Fe4YGe2 (space group #136) by r²SCAN → formation energy per atom -0.27 eV per atom
HfLiGe (space group #129) by r²SCAN → mass density 8.37 g/cm3, decomposition energy (negative if stable) 9 meV atom⁻¹, crystal binding energy relative to isolated atoms 4.52 eV per atom, total density of states (TDOS) at EF 0.40 per eV per atom